First-principles data

La-site Pd in cubic La₂O₃ (Ia-3) (substitutional site 8a, coordination number 6 with O ligands, mean bond length at the site 2.45 Å) was studied in r2SCAN meta-GGA, where its Bader charge of the Pd atom (defect charge +2) equals 1.55 e, its Bader charge of the Pd atom (defect charge +1) equals 1.42 e, its Bader charge of the Pd atom (defect charge 0) equals 1.18 e, its Bader charge of the Pd atom (defect charge -2) equals 0.41 e and its Bader charge of the Pd atom (defect charge -3) equals -0.07 e.